DFT results

- Pr3WO6Cl3 (P63/m), at 600 K: r²SCAN v_median of heat carriers along the axis of largest κ 2.1 km/s, median τ of heat-carrying phonons along the κ_max direction 2.7 ps
- rhombohedral silver bismuth diselenide (R-3m), conduction-band electrons: r²SCAN+SOC (remark: The undoped crystal's own electrons and holes change the coefficient by 10 μV/K or more up to 10¹⁸ per cm³ at 300 K, up to 10¹⁹ at 600 K and up to 10²⁰ at 900 K, and the second set's often at heavier doping and lower temperature too. Those values, of which some even have their sign reversed, hang on the gap, and on giving electrons and holes the same relaxation time. r2SCAN usually makes a gap too narrow. HSE06 gives these bands a gap of 0.38 eV) thermoelectric power (TEP) at 300 K with doping of 1e+18 per cubic centimetre -342 uV/K, thermoelectric power (TEP) at 300 K with doping of 1e+19 per cubic centimetre -207 uV/K, thermoelectric power (TEP) at 300 K with doping of 1e+20 per cubic centimetre -80 uV/K, thermoelectric power (TEP) at 300 K with doping of 1e+21 per cubic centimetre -36 uV/K
- Ag2MgSiSe3S (Cm), holes: r²SCAN+SOC (S²σ/τ)_max at T = 300 K 12 ×10¹⁰ W/(m K² s), (S²σ/τ)_max at T = 600 K 27 ×10¹⁰ W/(m K² s), (S²σ/τ)_max at T = 900 K 37 ×10¹⁰ W/(m K² s)
- Mg2MnHfO6 (R3), at 600 K: r²SCAN+U force from third-order IFCs as % of that from second-order IFCs at classical thermal displacements 20, percentage share of four-phonon interactions in the scattering of heat-conducting phonons 6, 100 × κ_C/(κ_P + κ_C) 12